Computed values

DSH predicts that a neutral K vacancy (site 2 of 2) in K3CoN6O12 (space group Fm-3) (44-atom cell) (remark: doubtful: the run may have ended in a false, metastable or unconverged electronic or spin state) has a calculated widest gap near the Fermi level of 5.382 eV, a calculated gap between filled and empty levels of 0.000 eV and a largest spin moment on one atom of 0.122 μB.

r2SCAN predicts that selenium-site arsenic (site 1 of 2) in a sheet of In2SSe2 (1 in every 8 substituted) has a net spin moment of the cell of 1 μB and a largest spin moment on one atom of 0.496 μB.

r2SCAN+D3(BJ) gives Nb2PdSe3S3 (space group Cm) a density of 5.585 g/cm³, a mean distance to the nearest neighbour of 2.443 Å, a lattice constant a of 12.25 Å, a lattice constant b of 3.316 Å, a lattice constant c of 10.23 Å and a β of the conventional cell of 116.5 °.

PBEsol gives WSeO6 (space group P312) a calculated band gap of 1.28 eV.

r2SCAN predicts that LaPTe (space group Pnma) has a volume of 27.7 Å³/atom.

HISS predicts that the (010) surface of β-B2O3 (space group Cmc21) (9.2 Å film) has a calculated smallest direct gap of 9.592 eV.

HISS+SOC predicts that a thin (100)-oriented layer of V5TaC4 (slab thickness of about 12 Å, indexed in the ordered cell, V atoms nearest the surface replaced with Nb) has a work function of 4.12 eV.

r2SCAN+SOC gives a neutral bromine vacancy defect (site 2 of 3) in ordered La2Br2.5Cl0.5 (space group C2/m) (30-atom supercell, referenced to the pure elements) (remark: doubtful: it includes the strain energy of another functional's geometry) a formation energy of 4.25 eV.

SCAN+rVV10 gives indium-site cadmium (site 3 of 3) in ordered In0.75Ga0.25Se (space group P-1) (1 in every 12 substituted) (remark: doubtful: the moment doesn't fit the electron count, so bands are partly filled on this k-mesh) a calculated gap between filled and empty levels of 0.000 eV.

PBEsol predicts that a neutral copper vacancy defect in SnCu2Au2 (space group P4/mbm) (supercell of 30 atoms) has a density of states within about 0.4 eV of the Fermi level of 0.280 states/eV per atom.

PBEsol predicts that the (11-20) surface of SrGe2 (space group R-3m) (6.2 Å film) has a surface energy of 0.65 J/m2.

PBEsol gives a neutral scandium antisite on the hafnium site in Hf2ScB6 (space group P-31m) (supercell of 27 atoms) (remark: doubtful) a density of states within about 0.4 eV of the Fermi level of 0.205 states/eV per atom.

r2SCAN predicts that BiMgSr2P (space group Cmc2_1) has a volume of 31.3 Å³/atom.

r2SCAN gives GeSi5 (space group P-6m2) a lattice constant a of 3.856 Å and a lattice constant c of 19.13 Å.

PBEsol predicts that In2Ag2Au3(100) (space group C2/m) (9.2-Å-thick slab) has a mean distance to the nearest neighbour of 2.734 Å, a distance between the film's outermost nuclei of 7.486 Å and a shortest distance between two atoms of 2.686 Å.

r2SCAN predicts that Hf3Sc2YC5N (space group P1) has a formation energy of -1.01 eV/atom.